Formula  Space group  System  Theory  Remark  Result
amorphous In-Ga-Zn-O (In:Ga:Zn = 2:1:3)  -  O atom (neighbours Ga at 1.95 Å (which has 5 O), Zn at 2.11 Å (3 O), In at 2.34 Å (5 O), In at 2.36 Å (6 O), In at 2.46 Å (5 O); 2.1 Å from the defect) at an O vacancy (charge 0; the missing O was bonded to 2 In and 1 Zn; nearest metals Zn at 1.3 Å, In at 2.1 Å, In at 2.2 Å, Ga at 2.9 Å and Ga at 3.0 Å), 1 eV broadening applied, energy calibrant: measured ZnO peak  r2SCAN with half a core hole  such values missed their lab check; a learned potential made the glass  rising-edge energy at 0.25 Mb in the O K-edge absorption spectrum 531.24 eV; O K-edge absorption centroid position in the 528–548 eV window 538.57 eV; 1st peak energy in O K-XANES (of 4 peaks) 532.8 eV; O K-edge XAS peak position (peak 2 of 4) 534.6 eV; oxygen K-edge NEXAFS peak position (3rd peak out of 4) 537.8 eV; energy of the 4th of 4 peaks in the oxygen K-edge X-ray absorption spectrum 545.7 eV
interstitial B atom at the Σ11 (113)[1-10] symmetric tilt boundary of fluorite-structured CoSi2  -  one segregated atom for every 0.94 nm² of boundary  RPBE  not checked against measurements; it's nearly two separate defects in one place  segregation energy from its most stable form, which pushes one Co off its site into an interstice, in bulk CoSi2 (negative if bound) (most stable site) -0.18 eV
Ni2Al3  P-3m1  vacancy-mediated migration of Na, at an Al lattice site with a paired Al vacancy, rich limits bounded by the pure elements or by spontaneously forming vacancies, no competing compounds included  r2SCAN  this method missed its lab check; an upper bound; diffusion in real samples may be far faster  Ea for diffusion, equilibrium cv, Ni-rich 2.92 eV; Ea for diffusion, equilibrium cv, Al-rich 3.98 eV
reaction Hf(CH3)2Cp2* → Hf(CH3)Cp2* + CH3* on Si-terminated HfSi(210) (axes b < c < a)  -  -  RPBE//rev-vdW-DF2  this method puts whole depositions too far uphill  reaction energy with each species adsorbed separately 0.73 eV
Si2N2O  -  Si PKA, in sinoite (c < b < a), an atom bonded to 3 N and 1 O in a 200-atom cell at 0 K, recoiling along [-0.32 1 -0.84], 36° off-bond, 1.0 Å from the O atom 3.6 Å ahead, one 61.6 eV recoil event  r2SCAN  not checked against measurements  stored defect energy after relaxation 6.62 eV
interstitial H in amorphous In-Sn oxide (In:Sn = 9:1)  -  -  HISS  a learned potential made the glass; not checked against measurements  standard deviation across samples of the (+1/-1) charge transition level, using the most stable site for each charge state (hydride only for charge -1) 0.17 eV
rutile TiO2  P42/mnm  Ni on Ti's site, charge +1, spin 1/2, about C1 symmetry, nucleus: O with 1 Ni at 1.85 Å and 2 Ti at 1.93 to 2.00 Å, 3.71 Å from the atom with the most spin  r2SCAN on HSE06 geometries  this charge is never the stable one; the ground state is unsure  electric quadrupole interaction constant eQV_zz/h of O-17 -6.55 MHz; net spin within the atom's Voronoi cell 0.004 electrons
ordered Hf0.5Zr0.5O2  Pc  complex formed by a substitutional Ga impurity at the Hf site and a substitutional La impurity at the Hf site, polar orthorhombic phase, Hf and Zr in alternate (001) planes, charge -1, spin 1/2, about C1 symmetry, nucleus: Ga with 4 O at 1.88 to 1.93 Å, part of the defect, 2.81 Å from the atom with the most spin  r2SCAN on HSE06 geometries  this charge is never the stable one; the isotropic part lacks core polarization; in a test radical the isotropic part was over 25% off the all-electron value  A_iso(⁶⁹Ga) -39.1 MHz; ⁶⁹Ga anisotropic hyperfine parameter b (A∥ = a + 2b) -0.69 MHz
hydroxylated monoclinic HfO2(-111) slab carrying 2.3 terminal OH groups, 2.3 bridging OH groups and 2.3 H2O molecules per square nanometer of surface  -  surface Hf atom (bonded to 6 O, and to O of the adsorbate; 2.0 Å below the adsorbate-free surface's top heavy atom) beside intact adsorbed Mo(CO)6, 0.76 nm⁻² coverage  r2SCAN ΔSCF on r2SCAN+rVV10 geometries  its lab check passed, but had no case like this; less sure for a transition metal in a compound  Hf 4f7/2 chemical shift referenced to the substrate's own Hf 4f7/2 line 0.31 eV; initial-state contribution to the Hf 4f7/2 core-level shift relative to the substrate peak 0.22 eV; relaxation contribution to the Hf 4f7/2 chemical shift with respect to the substrate peak 0.09 eV
cleavage of the In–O bond by HF in water for the In(OH)F(H2O)-OIn(OH)2(H2O) cluster model of In2O3  -  explicit solvation by 3 further H2O, 1 mol dm⁻³ etchant, mechanism in which the metal first coordinates the new ligand  ωB97M-V/SMD//B3LYP-D4  this method missed its lab check; includes the metal's uptake of water; the metal may hold too few waters; forms with a further bridge, which can be much lower, were left out  Gibbs free energy of association of the separated reactants into the reactant complex at 25 °C -82.0 kJ mol⁻¹; ΔG‡(TS1) vs. separated reactants (In–F formation, 25 °C) -48.3 kJ mol⁻¹; G(product complex) − G(separated reactants) at 25 °C -63.9 kJ mol⁻¹
regular Si-Ge bond near the interface of SiO2 on Ge(001)  -  0.2 Å into the amorphous SiO2 from interface 2, total charge 0, reaction: Si-Ge + HF → Si-F + H-Ge  r2SCAN + transition-state theory with a kT/h prefactor  one path at one site in one model; an end point may not be fully relaxed; not checked against measurements  log10 k_−1 (k_−1 in s⁻¹, reverse step, ZPE-corrected) at 125 °C -8.4; log10 k_−1 (k_−1 in s⁻¹, reverse step, ZPE-corrected) at 400 °C 0.5
Ir(111) surface with a 1/4 ML (2×2) oxygen overlayer in fcc hollow sites  -  Nb atom (in Cl4Nb; bonded to 4 Cl, and to O and 2 Ir of the surface) of reacted NbCl5 (split into Cl4Nb (on Ir and O) and Cl (on Ir)), 0.98 nm⁻² coverage  r2SCAN ΔSCF on r2SCAN+rVV10 geometries  its lab check passed, but had no case like this; its calibration, in a metal, may not carry over; other products may be lower; less sure for a transition metal in a compound  Nb 3d5/2 binding energy (referenced to the Fermi level, calibrated to one measured line) 204.98 eV
AlCl3 adsorbed on (111)-oriented, Al/Sc-terminated Al3Sc after prior adsorption of 5.2 I atoms per nm²  -  supercell area of 1.16 nm²  RPBE//rev-vdW-DF2  the same calculation in rev-vdW-DF2 missed its lab check on clean surfaces  E_ads (negative if bound) -0.15 eV
isolated Co adatom at the A-type step (square microfacet) of Rh(111)  -  -  PBEsol  the same calculation in r2SCAN+rVV10 missed its lab check on barriers  Ea for hopping on the upper terrace 0.230 eV; energy barrier for hops parallel to the step, at its lower edge 0.729 eV; activation energy for hopping down over the step edge, starting at the upper edge 0.591 eV; ΔEES for the hopping mechanism, ETS(descent) − ETS(terrace) 0.467 eV; step-descent barrier by exchange, from the upper step edge 0.518 eV; Ehrlich–Schwoebel barrier for exchange (step-descent saddle energy minus terrace saddle energy) 0.395 eV
argutite (GeO2)  -  substitutional Ni impurity at the Ge site, charge -1, spin 1/2, about D2h symmetry, nucleus: Ge with 6 O at 1.87 to 1.94 Å, 3.4 Å from the atom with the most spin, mean of 4 alike  DD-PBE0 on HSE06 geometries  the isotropic part lacks core polarization  isotropic component of the germanium-73 hyperfine tensor -1.48 MHz; ⁷³Ge dipolar hyperfine constant T (A∥ = a_iso + 2T) -0.06 MHz
ZrSiO4  I41/amd  complex formed by a substitutional N impurity at the O site and a substitutional P impurity at the Si site, charge +1, spin 1/2, about Cs symmetry, nucleus: Zr with 7 O at 2.12 to 2.42 Å and 1 N at 2.33 Å, 2.33 Å from the atom with the most spin  HSE06  the isotropic part lacks core polarization  ⁹¹Zr anisotropic hyperfine coupling constant b (A∥ = a + 2b) 0.45 MHz